The neutral C vacancy (next to 6 Ti) in HfTi2C2N in P3m1 (54-atom host supercell) was studied in r2SCAN meta-GGA, where its DOS within ~0.4 eV of E_F equals 0.235 states/eV per atom.
Within r²SCAN+rVV10, D019 WCo3 in P63/mmc is found to have a DOS within ~0.4 eV of E_F of 0.591 states/eV per atom, a spin polarization near E_F of -0.46 % and a maximum spin magnetic moment on a single atom of 0.719 Bohr magnetons.
Ni at the Al position (5-fold site) in intermetallic Ca2MgZn4Al3 in C222 (1/9 substitution) was studied in GGA-PBEsol, where its DOS within ~0.4 eV of E_F equals 0.490 states/eV per atom.
Hf at the Ta position (next to 4 Mo and 4 W) in ordered TaW0.75Mo0.25 in Pmmm (1/16 substitution) was studied in OFR2, where its DOS within ~0.4 eV of E_F equals 0.845 states/eV per atom.
Within HSE06 hybrid DFT, NiCu5In2 in P4/mmm is found to have a DOS within ~0.4 eV of E_F of 0.281 states/eV per atom.
Neutral antisite Zn on the Zr sublattice in intermetallic ZrAuZn4 in P6/mmm (36-atom host supercell) was studied in vdW-DF2, where its DOS within ~0.4 eV of E_F equals 0.355 states/eV per atom.
L12 NbRu3 was studied in DFT-LDA, where its DOS within ~0.4 eV of E_F equals 1.120 states/eV per atom.
Within r2SCAN meta-GGA, a neutral interstitial He atom in intermetallic Mn3Zn2Ga2 in C2/m (28-atom host supercell) is found to have a DOS within ~0.4 eV of E_F of 0.451 states/eV per atom, a spin polarization near E_F of -40.99 %, a total spin magnetic moment of the cell of 36.65 Bohr magnetons and a maximum spin magnetic moment on a single atom of 3.496 Bohr magnetons.
Within GGA-PBEsol, Cu substituting for Mn in MnIn2GeO6 in R3 (1 in 4) is found to have a DOS within ~0.4 eV of E_F of 0.268 states/eV per atom, a spin polarization near E_F of 69.27 %, a total spin magnetic moment of the cell of 13.97 Bohr magnetons and a maximum spin magnetic moment on a single atom of 3.922 Bohr magnetons.
intermetallic LaYRu2Zn in Cm was studied in OFR2, where its DOS within ~0.4 eV of E_F equals 0.791 states/eV per atom.
Within SG4, rock-salt TiC in Fm-3m is found to have a DOS within ~0.4 eV of E_F of 0.154 states/eV per atom.
Within r²SCAN+D3(BJ), Sn at the Te position in 1T-niobium ditelluride in P-3m1 (5.56% Sn doping) (remark: doubtful: the cells may differ in a second way, such as a distortion that only some of them made, so their differences needn't come from the stated change) is found to have a DOS within ~0.4 eV of E_F of 0.460 states/eV per atom.
Within optB86b-vdW, Zr3Hf3Ge2P in P-62m is found to have a DOS within ~0.4 eV of E_F of 0.402 states/eV per atom.
Within GGA-PBEsol, intermetallic Zr2AgZn6 in P6/mmm is found to have a DOS within ~0.4 eV of E_F of 0.493 states/eV per atom.
Within HSEsol, the neutral Al vacancy (site 3 of 4) in intermetallic Ti2NbAl9 in Immm (36-atom host supercell) is found to have a DOS within ~0.4 eV of E_F of 0.332 states/eV per atom.
Within DFT-LDA, Sb at the Si position (site 3 of 10) in Si5C in Cm (1/30 substitution) is found to have a DOS within ~0.4 eV of E_F of 0.118 states/eV per atom.
WPt2 in P6/mmm was studied in rMS-RPBEl, where its DOS within ~0.4 eV of E_F equals 0.697 states/eV per atom.
Within HSE06 hybrid DFT, a neutral Cr vacancy in ScWCr4 in F-43m (24-atom cell) is found to have a DOS within ~0.4 eV of E_F of 0.525 states/eV per atom.
Within GGA-PBEsol, Cd at the Mg position in intermetallic MgPtPdAu in Pmmm (1/8 substitution) is found to have a DOS within ~0.4 eV of E_F of 0.606 states/eV per atom.
Neutral antisite Mo on the Al sublattice (next to 4 Al, 2 Mo and 6 Ti) in intermetallic Ti4MoAl3 in Cm (32-atom host supercell) was studied in HSE06 hybrid DFT, where its DOS within ~0.4 eV of E_F equals 0.570 states/eV per atom.
Mn substituting for Ta in D022 TaAl3 in I4/mmm (11.1% Mn) was studied in DFT-LDA, where its DOS within ~0.4 eV of E_F equals 0.220 states/eV per atom, its spin polarization near E_F equals 5.28 %, its total spin magnetic moment of the cell equals 1.816 Bohr magnetons and its maximum spin magnetic moment on a single atom equals 1.872 Bohr magnetons.
A neutral Ni vacancy (site 2 of 2) in Ni6InSn in P-6m2 (24-atom cell) was studied in DFT-LDA, where its DOS within ~0.4 eV of E_F equals 1.117 states/eV per atom.
Cl at the S position (3-fold site) in LiMn3S4F2 in P-3m1 (1/12 substitution) was studied in mBEEF, where its DOS within ~0.4 eV of E_F equals 0.327 states/eV per atom, its spin polarization near E_F equals 94.45 %, its total spin magnetic moment of the cell equals 37 Bohr magnetons and its maximum spin magnetic moment on a single atom equals 4.370 Bohr magnetons.
Within r²SCAN+rVV10+SOC, a neutral C interstitial in NbRh7 in Fm-3m (32-atom cell) is found to have a DOS within ~0.4 eV of E_F of 0.982 states/eV per atom.
Within DFT-LDA, Cd substituting for Ni in Ni3Sn in P63/mmc (1 in 18) is found to have a DOS within ~0.4 eV of E_F of 0.739 states/eV per atom.
Zr8C3N5 in Cm was studied in r²SCAN+rVV10, where its DOS within ~0.4 eV of E_F equals 0.248 states/eV per atom.
Within r²SCAN+rVV10, cobalt rhenium oxide (CoRe2O8) in P-3m1 is found to have a DOS within ~0.4 eV of E_F of 0.213 states/eV per atom, a spin polarization near E_F of -100 % and a maximum spin magnetic moment on a single atom of 2.705 Bohr magnetons.
Neutral antisite Co on the Zr sublattice in scandium zirconium cobalt silicide (ScZrCoSi2) in C2/m (30-atom host supercell) was studied in r2SCAN meta-GGA, where its DOS within ~0.4 eV of E_F equals 0.513 states/eV per atom, its spin polarization near E_F equals 6.45 %, its total spin magnetic moment of the cell equals 5.713 Bohr magnetons and its maximum spin magnetic moment on a single atom equals 1.815 Bohr magnetons.
Mn2Fe4MgZnN2 in I4/mmm was studied in r²SCAN+rVV10, where its DOS within ~0.4 eV of E_F equals 0.492 states/eV per atom, its spin polarization near E_F equals -65.43 %, its maximum spin magnetic moment on a single atom equals 3.227 Bohr magnetons and its MnFe2ZnN–MnFe2MgN mixing energy (P4/mmm endmembers as reference) equals 5.254 meV/atom.
Within optB88-vdW, Nb at the Ru position in barium strontium ruthenium oxide (BaSrRu2O6) in I-42m (1/6 substitution) is found to have a DOS within ~0.4 eV of E_F of 0.534 states/eV per atom, a spin polarization near E_F of -8.66 %, a total spin magnetic moment of the cell of 6.731 Bohr magnetons and a maximum spin magnetic moment on a single atom of 0.963 Bohr magnetons.
Pb at the Ga position in intermetallic WCr4Ga in F-43m (1/4 substitution) was studied in r²SCAN-L, where its DOS within ~0.4 eV of E_F equals 0.795 states/eV per atom.
Pb at the Ga position (site 1 of 2) in Zn3Ga2Ge3N8 in Cmm2 (1/4 substitution) was studied in SG4, where its DOS within ~0.4 eV of E_F equals 0.092 states/eV per atom.